Computed values

When ordered Cs0.5K0.5CoO2 in P4mm, no. 99 is calculated with r2SCAN+U, the net magnetic moment is 0.00 μB/atom.

We ran r2SCAN+rVV10 on Cs2PtI2Cl4 in I4/mmm and found that its volume is 32.3 Å³/atom.

When VO in C2/m, no. 12 is calculated with DFT-HSE06, the net magnetic moment is 0.00 μB/atom.

When Zn3SiSb2Te2 in P-4m2, no. 115 is calculated with DFT-HSE06, the computed band gap is 0.78 eV.

When La2CuNiO4 in I4/mmm, no. 139 is calculated with DFT-PBE, the largest atomic moment is 0.38 μB, the magnetisation is 0.00 T, the size of the spin polarisation at Fermi level is 0.0 % and the lead of parallel spins over the best other order is -6 meV per magnetic atom.

We ran r2SCAN+U on CoAsO4 in Cmmm (no spin) and found that its bulk modulus is 262 GPa.

In the lab, OsPS (P21/c) shows a density of 9.24 g/cm³ (arsenopyrite type, 298 K, X-ray density). When OsPS in P21/c, no. 14 is calculated with DFT-r2SCAN, the density is 9.12 g/cm³ and the cohesive energy is 5.46 eV/atom.

When GdPdCu4 in F-43m, no. 216 is calculated with DFT-r2SCAN, the density is 9.86 g/cm³, the energy above competing phases is -22 meV/atom, the cohesive energy is 4.27 eV/atom and the states at Fermi level is 0.48 per eV per atom.